1. monoclinic Zr₇In₃ intermetallic (space group C2/m, No. 12): r²SCAN ε_2^inter(3 eV) 14, ε_2^inter(5 eV) 7.4
2. ZrRuRhPt (space group Pmmm): r²SCAN ε_2^inter(3 eV) 26, ε_2^inter(5 eV) 12
3. monoclinic Sc₆Sb₂Te₃Se (space group C2/m, No. 12): r²SCAN ε_2^inter(0.5 eV) 47, ε_2^inter(0.75 eV) 17, ε_2^inter(1 eV) 12, ε_2^inter(1.25 eV) 8.3, ε_2^inter(1.5 eV) 8.3, ε_2^inter(2 eV) 7.6
4. orthorhombic MoIr₂ intermetallic (space group Pnma, No. 62): r²SCAN ε_2^inter(3 eV) 36, ε_2^inter(5 eV) 14
5. cubic CmPd₃ (space group Pm3̄m, No. 221): r²SCAN ε_2^inter(3 eV) 21, ε_2^inter(5 eV) 13
6. cubic MgCu₄Sn intermetallic (space group F4̄3m, No. 216): r²SCAN ε_2^inter(0.5 eV) 0.03, ε_2^inter(0.75 eV) 12, ε_2^inter(1 eV) 37, ε_2^inter(1.25 eV) 40, ε_2^inter(1.5 eV) 78, ε_2^inter(2 eV) 33
7. CaY5Ru4 (space group P4/mmm): r²SCAN ε_2^inter(0.5 eV) 70, ε_2^inter(0.75 eV) 34, ε_2^inter(1 eV) 21, ε_2^inter(1.25 eV) 18, ε_2^inter(1.5 eV) 14, ε_2^inter(2 eV) 12
8. orthorhombic copper indium telluride (space group Pmn2₁, No. 31): r2SCAN+rVV10 ε_2^inter(0.5 eV) 2.5, ε_2^inter(0.75 eV) 3.3, ε_2^inter(1 eV) 5.3, ε_2^inter(1.25 eV) 9.1, ε_2^inter(1.5 eV) 13, ε_2^inter(2 eV) 7.9
9. tetragonal indium monoselenide (space group I4/mmm, No. 139): r²SCAN ε_2^inter(0.5 eV) 0.00, ε_2^inter(0.75 eV) 0.00, ε_2^inter(1 eV) 0.02, ε_2^inter(1.25 eV) 1.8, ε_2^inter(1.5 eV) 2.9, ε_2^inter(2 eV) 13
10. SrLa2Si2 (space group P4/mbm): r²SCAN ε_2^inter(0.5 eV) 16, ε_2^inter(0.75 eV) 15, ε_2^inter(1 eV) 12, ε_2^inter(1.25 eV) 24, ε_2^inter(1.5 eV) 24, ε_2^inter(2 eV) 18
11. tetragonal barium platinum silicide (BaPt₂Si₄) (space group I4/mmm, No. 139): r²SCAN ε_2^inter(3 eV) 8.1, ε_2^inter(5 eV) 6.8
12. tetragonal Hf₃ZrMn₂ intermetallic (space group P4/mmm, No. 123): r²SCAN ε_2^inter(0.5 eV) 76, ε_2^inter(0.75 eV) 57, ε_2^inter(1 eV) 45, ε_2^inter(1.25 eV) 42, ε_2^inter(1.5 eV) 27, ε_2^inter(2 eV) 19
13. orthorhombic BaPtGa₂ intermetallic (space group Cmcm, No. 63): r²SCAN ε_2^inter(0.5 eV) 52, ε_2^inter(0.75 eV) 25, ε_2^inter(1 eV) 29, ε_2^inter(1.25 eV) 30, ε_2^inter(1.5 eV) 20, ε_2^inter(2 eV) 13
14. LiPdGa (space group P-3m1): r²SCAN ε_2^inter(0.5 eV) 17, ε_2^inter(0.75 eV) 16, ε_2^inter(1 eV) 18, ε_2^inter(1.25 eV) 16, ε_2^inter(1.5 eV) 17, ε_2^inter(2 eV) 8.7
15. hexagonal scandium manganese silicide (ScMn₃Si₂) (space group P6/mmm, No. 191): r²SCAN ε_2^inter(0.5 eV) 32, ε_2^inter(0.75 eV) 28, ε_2^inter(1 eV) 28, ε_2^inter(1.25 eV) 27, ε_2^inter(1.5 eV) 24, ε_2^inter(2 eV) 22
16. orthorhombic BaRhZn₂ intermetallic (space group Cmcm, No. 63): r²SCAN ε_2^inter(0.5 eV) 37, ε_2^inter(0.75 eV) 30, ε_2^inter(1 eV) 21, ε_2^inter(1.25 eV) 19, ε_2^inter(1.5 eV) 19, ε_2^inter(2 eV) 15